First-principles data

Q: What does HSE06 ΔSCF give for an O atom (bonded to 1 Si at 1.64 Å, 1 Zr at 2.18 Å and 1 Hf at 2.35 Å; 3.9 Å from the defect's centre; 0.3 Å into the orthorhombic Hf0.5Zr0.5O2 from the interface) at an O vacancy with added 2 H (charge -2; 0.1 Å into the amorphous SiO2 from the interface) in a stack of orthorhombic Hf₀.₅Zr₀.₅O₂(100)/amorphous SiO₂ stack (remark: atoms' shifts narrowly missed their lab check; one small model of the interface; the alloy is an ordered stand-in)?
A: The O 1s BE shift with respect to the mean line of pristine o-Hf₀.₅Zr₀.₅O₂ is -0.07 eV.